* L12 Fe<sub>3</sub>Pt: DFT (r2SCAN) (remark: doubtful: it includes the strain energy of another functional's geometry) energy difference ΔE with respect to the P2/m phase 7.69 meV per atom